HSE gives interstitial H in amorphous InGaZnO4 of low density (4.75 g/cm³) (mean over samples) (remark: a learned potential made the glass; not checked against measurements; the RPA puts such levels lower in energy) a conduction band minimum minus the (+1/-1) transition level from the lowest formation energy over sites in each charge state (only the hydride included for -1) of -0.56 eV and a (+1/-1) charge transition level below the conduction band minimum, between the most stable site of each charge state of -0.23 eV.